* α-cristobalite SiO2(101) with 4.9 single silanols per nm², band of the Si-O stretch of O bonded to Mo and Si (mixed with the Mo-O stretch of O bonded to Mo and Si; one mode per cell) at the reacting site before the step O-MoCl3(OH)* + H2O → O-MoCl2(OH)2* + HCl (earlier: MoCl5 binds at O-H and loses Cl as HCl, then H2O replaces the grafted group's Cl with OH, releasing HCl), 1.6 nm² cell: r2SCAN+rVV10 (remark: such values missed their lab check in r2SCAN+rVV10) harmonic vibrational frequency 974 cm⁻¹, harmonic wavenumber after deuteration (H → D) 975 cm⁻¹